DFT results

formula	system	theory	remark	BE(F 1s) relative to E_vac of the surface prior to adsorption (single-line experimental calibration) [eV]
pristine (110) facet of rutile-type TiO2	F atom (bonded to 3 Ti of the surface) of reacted MoF6 (split into F4MoO (with O from the slab, on O and Ti) and 2 × F (on Ti)), at a coverage of 0.87/nm²	PBEsol ΔSCF on r2SCAN+rVV10 geometries	its lab check passed, but had no case like this; other products may be lower	691.22